First-principles data

Task: estimate the HSE06 result for the C–F complex (C$_\text{O}$–F$_\text{O}$) in m-HfO$_{2}$ (charge +2, spin 1/2, on the O site with 3 Hf at a mean 2.08 Å and the O site with 3 Hf at a mean 2.08 Å, about C1 symmetry, nucleus: Hf with 5 O at 2.09 to 2.16 Å, 1 C at 2.20 Å and 1 F at 2.25 Å, 2.2 Å from the atom with the most spin) (remark: the isotropic part lacks core polarization).
Answer: ¹⁷⁷Hf principal hyperfine coupling constant (smallest in magnitude) -1.63 MHz, intermediate-magnitude principal value of the ¹⁷⁷Hf hyperfine tensor -2.73 MHz and ¹⁷⁷Hf A-tensor eigenvalue of largest magnitude 10.3 MHz